DFT results

## 4H-SiC, silicon-site boron paired with a carbon monovacancy, 4H polytype, charge 0, Cs symmetry, atom: the defect's B, with 3 C as neighbours
r2SCAN results
ωE (stiffest axis, all other atoms clamped): 753 cm⁻¹
second-highest vibrational wavenumber from the single-atom partial Hessian (all other atoms frozen): 739 cm⁻¹
lowest vibrational wavenumber from the single-atom partial Hessian (all other atoms frozen): 603 cm⁻¹